According to r2SCAN+U, BiCo4O8 (No. 12) has a stiffness matrix element C11 of 309 GPa, a stiffness matrix element C12 of 75.6 GPa, a stiffness matrix element C13 of 65.6 GPa, a stiffness matrix element C22 of 304 GPa, a stiffness matrix element C23 of 58.9 GPa and a stiffness matrix element C33 of 192 GPa. At the r²SCAN level, CrMn2B6 (Immm) shows a stiffness matrix element C44 of 254 GPa, a stiffness matrix element C55 of 190 GPa and a stiffness matrix element C66 of 316 GPa. According to r²SCAN, K2Mo3O10 (No. 15) has a stiffness matrix element C11 of 39.0 GPa, a stiffness matrix element C12 of 15.2 GPa, a stiffness matrix element C13 of 26.7 GPa, a stiffness matrix element C22 of 31.4 GPa, a stiffness matrix element C23 of 18.1 GPa and a stiffness matrix element C33 of 41.8 GPa. At the r²SCAN level, Mg2FeRh4Sn (No. 123) shows a stiffness matrix element C11 of 297 GPa, a stiffness matrix element C12 of 92.0 GPa, a stiffness matrix element C13 of 118 GPa, a stiffness matrix element C33 of 277 GPa, a stiffness matrix element C44 of 104 GPa and a stiffness matrix element C66 of 77.0 GPa. According to r²SCAN, IrPd4In5 (P4/mmm) has a stiffness matrix element C11 of 183 GPa, a stiffness matrix element C12 of 119 GPa, a stiffness matrix element C13 of 137 GPa, a stiffness matrix element C33 of 157 GPa, a stiffness matrix element C44 of 64.6 GPa and a stiffness matrix element C66 of 57.1 GPa. At the r²SCAN level, La2Co2Ge2C (No. 12) shows a stiffness matrix element C44 of 68.6 GPa, a stiffness matrix element C55 of 36.8 GPa, a stiffness matrix element C66 of 46.7 GPa, a stiffness matrix element C15 of -2.4 GPa, a stiffness matrix element C25 of 7.2 GPa and a stiffness matrix element C35 of -26.0 GPa. At the r²SCAN level, Sc6N5 (No. 12) shows a stiffness matrix element C11 of 356 GPa, a stiffness matrix element C12 of 83.1 GPa, a stiffness matrix element C13 of 78.0 GPa, a stiffness matrix element C22 of 364 GPa, a stiffness matrix element C23 of 78.4 GPa and a stiffness matrix element C33 of 375 GPa. According to r2SCAN+rVV10, CrSnTe3 (No. 11) has a stiffness matrix element C46 of -1.3 GPa. According to r2SCAN+rVV10, C14H20N2NaO2P (Cc) has a stiffness matrix element C44 of 5.2 GPa, a stiffness matrix element C55 of 3.7 GPa, a stiffness matrix element C66 of 5.4 GPa, a stiffness matrix element C15 of 0.2 GPa, a stiffness matrix element C25 of 2.1 GPa and a stiffness matrix element C35 of 0.3 GPa. According to r2SCAN+U, C16H12K2N4O22U (No. 2) has a stiffness matrix element C45 of -3.8 GPa, a stiffness matrix element C46 of -0.1 GPa and a stiffness matrix element C56 of 1.0 GPa. At the r²SCAN level, SrLa5In4 (No. 123) shows a stiffness matrix element C11 of 49.1 GPa, a stiffness matrix element C12 of 23.8 GPa, a stiffness matrix element C13 of 31.8 GPa, a stiffness matrix element C33 of 45.6 GPa, a stiffness matrix element C44 of 23.8 GPa and a stiffness matrix element C66 of 31.6 GPa. At the r²SCAN level, Sc4OsCl4 (No. 15) shows a stiffness matrix element C46 of -1.9 GPa.